MgRuO4 (P2/c), (001) surface, 10.1 Å film | HSE03 (remark: doubtful: it includes the strain energy of another functional's geometry) | surface energy 0.63 J m-2
alpha′-Ag3In (Pm-3m), (111) surface, 4.8 Å film | DFT (PBEsol) | surface energy 0.76 J m-2